Calculated properties

[v2-sregTM] hexagonal Nb3Co2In3 (P-62m): calculated band gap E_g = 0.00 eV
[HSE06 hybrid DFT] tetragonal KBTiO4 (I-4): calculated band gap E_g = 5.79 eV
[PBEsol+SOC] trigonal MgPd3Ni2 (P-3m1): calculated band gap E_g = 0.00 eV
[HSE06 hybrid DFT] tetragonal AuGaSe2 (P4_2/m), (110) in-plane biaxial strain of +1%: calculated band gap E_g = 3.33 eV
[HSE06 hybrid DFT] orthorhombic ZrHf3C4 (Pmmm): calculated band gap E_g = 0.00 eV
[DFT-LDA] orthorhombic HfNb5 (Cmmm): calculated band gap E_g = 0.00 eV
[DFT-LDA] trigonal GaInAsBi (P3m1), cell parameters taken from GaInAsSb: calculated band gap E_g = 0.00 eV
[HSE06 hybrid DFT] orthorhombic Zr2Ni2Sn (Cmmm), (010) in-plane biaxial strain of -0.75%: calculated band gap E_g = 0.00 eV
[HSE06 hybrid DFT] monoclinic CsRbAu2Br2F4 (Cm): calculated band gap E_g = 2.29 eV
[HSE06 hybrid DFT] HfMoGe (Pnma), +1.5% uniaxial strain along [010]: calculated band gap E_g = 0.00 eV
[r2SCAN meta-GGA] orthorhombic TiSn3O8 (C222): calculated band gap E_g = 3.37 eV
[MS2] orthorhombic WTiNb2C4 (Pmm2): calculated band gap E_g = 0.00 eV
[evGW@r²SCAN] Sr2OTe (P4/nmm): calculated band gap E_g = 3.62 eV
[MS0] tetragonal SrGeSSe (P4/mmm): calculated band gap E_g = 0.74 eV
[HSE06 hybrid DFT] Hf2RhCu3 (P4mm), at 16 GPa: calculated band gap E_g = 0.00 eV
[r2SCAN meta-GGA] ZnGa2STe2Se (P1), -0.8% biaxial strain in the (100) plane: calculated band gap E_g = 1.33 eV